Computed values

GGA-PBEsol gives hexagonal VRuNi (P6̄m2, No. 187) a calculated E_g of 0.00 eV.
r²SCAN gives tetragonal LaNiO₂ (P4/mmm, No. 123) (-2.4% isotropic strain within the (001) plane) (remark: doubtful; without LO-TO splitting) a highest phonon wavenumber at q = 0 (without LO–TO splitting) of 625 cm⁻¹.
MS-B86bl gives cubic CsKHgTe (F4̄3m, No. 216) a calculated E_g of 2.23 eV.
r²SCAN gives CaHfGeO5 (C2/c) (+3% biaxial strain in the (001) plane, other dimensions held) a lowest zone-centre optic mode frequency (negative when imaginary) of 38.22 cm⁻¹, an ε_∞ (isotropic average) of 3.491 and an orientationally averaged refractive index in the long-wavelength limit of 1.869.